r2SCAN+rVV10 run on fluorine-passivated Si0.5Ge0.5(100)-2×1 surface with a single F bonded to every dimer atom, etch step (*Ge)(*Si)(*SiF)GeF + F2(g) → (*Ge)(*SiF)GeF2 + *SiF (F2 breaking the Ge-Si back bond), Ge site, starting neighbours F 1.75 Å, Si 2.40 Å, Si 2.47 Å, Ge 2.44 Å, the 2.40 Å bond breaks, 1.22 nm² surface cell (remark: one random arrangement of the alloy) finished: length of the new Ge-F bond in the product = 1.73 Å, length of the new Si-F bond in the product = 1.63 Å
r2SCAN+rVV10 run on Ge(110) with every top Ge atom bearing a single H, etch step F(g) → F (on the site's own Ge), with the surface's Ge-Ge parted (the first reaction of F• near the Ge-Ge chain bond of (*Ge)(*GeH)GeF2; once the site has reacted with 1 HF), surface unit cell of 1.36 nm² finished: length of the new Ge-F bond in the product = 1.73 Å